First-principles data

formula; symmetry; functional; remark; result
orthorhombic chromium uranate; Pbcn; Boltzmann equation in r2SCAN+U; without scattering by spins; "ratio of the best direction's lattice thermal conductivity to the worst's at 300 K by the Boltzmann equation in r2SCAN+U 1.80; lattice thermal conductivity in its worst direction at 300 K by the Boltzmann equation in r2SCAN+U 7.32 W/(m K); mean lattice thermal conductivity in r2SCAN+U at 300 K 10.78 W/(m K)"
mullite-type Bi2Fe4O9; -; Boltzmann equation in r2SCAN+U; without scattering by spins; "ratio of the best direction's lattice thermal conductivity to the worst's at 300 K by the Boltzmann equation in r2SCAN+U 1.22; lattice thermal conductivity in its worst direction at 300 K by the Boltzmann equation in r2SCAN+U 3.21 W/(m K); mean lattice thermal conductivity at 300 K by the Boltzmann equation in r2SCAN+U 3.57 W/(m K); mean lattice thermal conductivity in r2SCAN+U at 300 K in grains of 50 nm 2.0 W/(m K)"
A-site-ordered perovskite YCu3Mn4O12; Im-3; Boltzmann equation in r2SCAN+U; "without scattering by electrons or spins; metallic, and in good metals electrons carry most of the heat; the lattice part leaves out scattering by electrons, so may be too high"; "ratio of the best direction's lattice thermal conductivity to the worst's at 300 K by the Boltzmann equation in r2SCAN+U 1.00; lattice thermal conductivity in its worst direction at 300 K by the Boltzmann equation in r2SCAN+U 10.24 W/(m K); mean lattice thermal conductivity in r2SCAN+U at 300 K 10.24 W/(m K)"
orthorhombic cesium copper oxide (CsCuO2); Cmcm; Boltzmann equation in r2SCAN+U; -; "ratio of the best direction's lattice thermal conductivity to the worst's at 300 K by the Boltzmann equation in r2SCAN+U 10.78; lattice thermal conductivity in its worst direction at 300 K by the Boltzmann equation in r2SCAN+U 1.08 W/(m K); mean width of the phonons, as a share of their frequency, in r2SCAN+U at 300 K 4.1 %; mean lattice thermal conductivity at 300 K by the Boltzmann equation in r2SCAN+U 4.62 W/(m K)"
InMoO4; Cmmm; Boltzmann equation in r2SCAN+U; without scattering by spins; "ratio of the best direction's lattice thermal conductivity to the worst's at 300 K by the Boltzmann equation in r2SCAN+U 2.71; lattice thermal conductivity in its worst direction at 300 K by the Boltzmann equation in r2SCAN+U 9.74 W/(m K); mean lattice thermal conductivity at 300 K by the Boltzmann equation in r2SCAN+U 16.65 W/(m K); mean lattice thermal conductivity in r2SCAN+U at 300 K in grains of 20 nm 8.07 W/(m K)"
Sr12Mn6O23; P-1; Boltzmann equation in r2SCAN+U; without scattering by spins; "ratio of the best direction's lattice thermal conductivity to the worst's at 300 K by the Boltzmann equation in r2SCAN+U 1.29; lattice thermal conductivity in its worst direction at 300 K by the Boltzmann equation in r2SCAN+U 5.14 W/(m K); mean lattice thermal conductivity in r2SCAN+U at 300 K 5.84 W/(m K)"
ZnMnTi2O6; R3; Boltzmann equation in r2SCAN+U; without scattering by spins; "ratio of the best direction's lattice thermal conductivity to the worst's at 300 K by the Boltzmann equation in r2SCAN+U 1.24; lattice thermal conductivity in its worst direction at 300 K by the Boltzmann equation in r2SCAN+U 5.05 W/(m K); mean lattice thermal conductivity at 300 K by the Boltzmann equation in r2SCAN+U 5.86 W/(m K); mean lattice thermal conductivity in r2SCAN+U at 300 K in grains of 50 nm 3.4 W/(m K)"
NaNi2IO6; R3; Boltzmann equation in r2SCAN+U; without scattering by spins; "ratio of the best direction's lattice thermal conductivity to the worst's at 300 K by the Boltzmann equation in r2SCAN+U 1.17; lattice thermal conductivity in its worst direction at 300 K by the Boltzmann equation in r2SCAN+U 6.19 W/(m K); mean lattice thermal conductivity in r2SCAN+U at 300 K 6.90 W/(m K)"
Cu3ZnV4O14; P1; Boltzmann equation in r2SCAN+U; without scattering by spins; "ratio of the best direction's lattice thermal conductivity to the worst's at 300 K by the Boltzmann equation in r2SCAN+U 1.90; lattice thermal conductivity in its worst direction at 300 K by the Boltzmann equation in r2SCAN+U 0.94 W/(m K); mean lattice thermal conductivity in r2SCAN+U at 300 K 1.48 W/(m K)"
orthorhombic magnesium molybdenum oxide (MgMo2O5); Cmcm; Boltzmann equation in r2SCAN+U; without scattering by spins; "ratio of the best direction's lattice thermal conductivity to the worst's at 300 K by the Boltzmann equation in r2SCAN+U 1.27; lattice thermal conductivity in its worst direction at 300 K by the Boltzmann equation in r2SCAN+U 6.06 W/(m K); mean lattice thermal conductivity in r2SCAN+U at 300 K 6.84 W/(m K)"
orthorhombic lithium nickel oxide (LiNi2O4); Imma; Boltzmann equation in r2SCAN+U; without scattering by spins; "ratio of the best direction's lattice thermal conductivity to the worst's at 300 K by the Boltzmann equation in r2SCAN+U 1.26; lattice thermal conductivity in its worst direction at 300 K by the Boltzmann equation in r2SCAN+U 23.07 W/(m K); mean lattice thermal conductivity in r2SCAN+U at 300 K 25.12 W/(m K)"
monoclinic CaVSi2O6; C2/c; Boltzmann equation in r2SCAN+U; without scattering by spins; "ratio of the best direction's lattice thermal conductivity to the worst's at 300 K by the Boltzmann equation in r2SCAN+U 1.72; lattice thermal conductivity in its worst direction at 300 K by the Boltzmann equation in r2SCAN+U 6.32 W/(m K); mean lattice thermal conductivity at 300 K by the Boltzmann equation in r2SCAN+U 8.06 W/(m K); mean lattice thermal conductivity in r2SCAN+U at 300 K in grains of 50 nm 5.1 W/(m K)"